Simulation summary

When RbZnAuS2 in Cmme is calculated with r2SCAN, the calculated band gap is 2.24 eV.
When Ni₅SbTe₂ in I4/mmm is calculated with r²SCAN+rVV10, the calculated band gap is 0.00 eV.
When Ca₃Ga₂As₄ in C2/c is calculated with MGGAC, the calculated band gap is 1.50 eV.
When Ga₂SeTeS in Cc is calculated with HSE06, the calculated band gap is 1.82 eV.
When ordered HgSe₀.₅Te₀.₅ in Pmn2₁ is calculated with r2SCAN, the calculated band gap is 0.00 eV.
We ran r²SCAN0 on ZnIn₂SnO₆ in R3 (+2.4% [0001] uniaxial strain) and found that its calculated band gap is 4.03 eV.
When K₂LiScI₆ in I4/m is calculated with r²SCAN+D3(BJ)-ATM, the calculated band gap is 2.63 eV.
We ran mBEEF on Ac₂NTeI in C2/m and found that its calculated band gap is 1.40 eV.
When Ti₂VSi₃ in Amm2 (-1.6% (100) biaxial strain) is calculated with TPSS, the calculated band gap is 0.00 eV.
We ran HSE06 on ordered Sc₀.₄In₀.₂Al₀.₄N in R3̄m and found that its calculated band gap is 1.98 eV.
We ran r2SCAN on LaAlOTe₂ in Pca2₁ and found that its calculated band gap is 1.31 eV.
When Ge₂BiSbSe₆ in R3 is calculated with r²SCAN+D3(BJ), the calculated band gap is 0.47 eV.
When NiPtTe₁₀ in C2/m is calculated with HSE06, the calculated band gap is 0.00 eV.
We ran AM05 on KSeAsS in Cc and found that its calculated band gap is 1.61 eV.
When AgInGeSe₄ in I4̄ (+1% [001] uniaxial strain) is calculated with DD-r²SCANH, the calculated band gap is 2.12 eV. When unstrained AgInGeSe4 (tetragonal) is measured, the band gap is 1.58 eV.
When Au2AsPO8 in C2 (+1.2% uniaxial strain along [010]) is calculated with DD-RSH-CAM, the calculated band gap is 5.39 eV.